DFT results

[DFT-r2SCAN] Pd2Ge in Pnma, #62: elastic modulus c44 = 49.3 GPa, elastic modulus c55 = 30.9 GPa, elastic modulus c66 = 82.5 GPa
[r2SCAN+rVV10] C20H20N2O8Zn in P-1, #2: elastic modulus c24 = -0.4 GPa, elastic modulus c25 = -0.2 GPa, elastic modulus c26 = -0.9 GPa, elastic modulus c34 = 24.7 GPa, elastic modulus c35 = -7.1 GPa, elastic modulus c36 = -3.1 GPa
[DFT-r2SCAN] CoMnS3 in P-1, #2: elastic modulus c24 = -4.5 GPa, elastic modulus c25 = -5.6 GPa, elastic modulus c26 = -0.8 GPa, elastic modulus c34 = -19.3 GPa, elastic modulus c35 = -11.4 GPa, elastic modulus c36 = -2.4 GPa
[DFT-r2SCAN] HfVO4F in C2/m, #12: elastic modulus c11 = 230 GPa, elastic modulus c12 = 69.8 GPa, elastic modulus c13 = 123 GPa, elastic modulus c22 = 265 GPa, elastic modulus c23 = 61.7 GPa, elastic modulus c33 = 237 GPa
[DFT-r2SCAN] TaV5S2 in Immm, #71: elastic modulus c11 = 287 GPa, elastic modulus c12 = 117 GPa, elastic modulus c13 = 71.0 GPa, elastic modulus c22 = 348 GPa, elastic modulus c23 = 129 GPa, elastic modulus c33 = 252 GPa
[DFT-r2SCAN] KSmPdO3 in C2/m, #12: elastic modulus c46 = 2.9 GPa
[DFT-r2SCAN] SbOCl in P2_1/c, #14: elastic modulus c44 = 19.3 GPa, elastic modulus c55 = 8.7 GPa, elastic modulus c66 = 12.1 GPa, elastic modulus c15 = 3.4 GPa, elastic modulus c25 = -2.0 GPa, elastic modulus c35 = -3.6 GPa
[DFT-r2SCAN] Ca8PdSn2 in C2/m, #12: elastic modulus c11 = 46.2 GPa, elastic modulus c12 = 22.9 GPa, elastic modulus c13 = 15.8 GPa, elastic modulus c22 = 60.4 GPa, elastic modulus c23 = 21.8 GPa, elastic modulus c33 = 48.4 GPa
[DFT-r2SCAN] MnNi6Zn in P-6m2, #187: elastic modulus c11 = 294 GPa, elastic modulus c12 = 150 GPa, elastic modulus c13 = 103 GPa, elastic modulus c33 = 364 GPa, elastic modulus c44 = 65.9 GPa
[DFT-r2SCAN] Sc2FeSnSi in C2/m, #12: elastic modulus c44 = 53.8 GPa, elastic modulus c55 = 57.3 GPa, elastic modulus c66 = 64.6 GPa, elastic modulus c15 = -3.4 GPa, elastic modulus c25 = 1.8 GPa, elastic modulus c35 = 2.1 GPa
[DFT-r2SCAN] CoNi5Zn4 in P4/mmm: elastic modulus c11 = 284 GPa, elastic modulus c12 = 89.0 GPa, elastic modulus c13 = 160 GPa, elastic modulus c33 = 213 GPa, elastic modulus c44 = 124 GPa, elastic modulus c66 = 62.5 GPa
[DFT-r2SCAN] In2TiO5 in Cmcm: elastic modulus c11 = 254 GPa, elastic modulus c12 = 155 GPa, elastic modulus c13 = 122 GPa, elastic modulus c22 = 278 GPa, elastic modulus c23 = 97.9 GPa, elastic modulus c33 = 254 GPa
[DFT-r2SCAN] SrAu6Zn6 in Immm, #71: elastic modulus c44 = 22.2 GPa, elastic modulus c55 = 7.2 GPa, elastic modulus c66 = 10.6 GPa
[DFT-r2SCAN] CaMg2WO6 in R3: elastic modulus c15 = 15.6 GPa
[DFT-r2SCAN] La2Mg4RuPt in Amm2: elastic modulus c44 = 22.1 GPa, elastic modulus c55 = 28.7 GPa, elastic modulus c66 = 44.9 GPa
[DFT-r2SCAN] Ba3Al2Sn4 in C2/m: elastic modulus c46 = -3.4 GPa
[r2SCAN+rVV10] C15H16O2S in P-1, #2: elastic modulus c45 = 0.5 GPa, elastic modulus c46 = 1.2 GPa, elastic modulus c56 = -0.3 GPa
[DFT-r2SCAN] Rb3PtH5 in P4/mbm, #127: elastic modulus c11 = 25.1 GPa, elastic modulus c12 = 11.1 GPa, elastic modulus c13 = 11.3 GPa, elastic modulus c33 = 36.0 GPa, elastic modulus c44 = 6.6 GPa, elastic modulus c66 = 13.2 GPa
[DFT-r2SCAN] Y4GePSe2 in P2/m, #10: elastic modulus c44 = 65.3 GPa, elastic modulus c55 = 65.0 GPa, elastic modulus c66 = 54.8 GPa, elastic modulus c15 = -17.5 GPa, elastic modulus c25 = 17.5 GPa, elastic modulus c35 = 0.2 GPa
[r2SCAN+U] MgMn3O(PO4)3 in P21/m: elastic modulus c11 = 103 GPa, elastic modulus c12 = 64.5 GPa, elastic modulus c13 = 65.2 GPa, elastic modulus c22 = 299 GPa, elastic modulus c23 = 48.2 GPa, elastic modulus c33 = 210 GPa
[r2SCAN+U] Ca2FePdO6 in C2/m, #12: elastic modulus c46 = 4.7 GPa
[DFT-r2SCAN] BaSrCuSi3 in Fmmm, #69: elastic modulus c44 = 34.2 GPa, elastic modulus c55 = 61.6 GPa, elastic modulus c66 = 42.4 GPa
[DFT-r2SCAN] Zr2Ti2GeSi in P4mm, #99: elastic modulus c11 = 187 GPa, elastic modulus c12 = 129 GPa, elastic modulus c13 = 68.8 GPa, elastic modulus c33 = 282 GPa, elastic modulus c44 = 86.0 GPa, elastic modulus c66 = 130 GPa
[DFT-r2SCAN] CrMnIrSi in F-43m, #216: elastic modulus c11 = 288 GPa, elastic modulus c12 = 157 GPa, elastic modulus c44 = 127 GPa